| Formula | Symmetry | Case | Functional | Result |
|---|---|---|---|---|
| MgZnSeTe | R3m, rhombohedral | - | PET-OMat-S (machine-learned potential) | bulk modulus 43 GPa |
| HfZr2TiO8 | Pm | +3.6% uniaxial strain along [100] | GGA-PBEsol | volume 19.8 Å³/atom |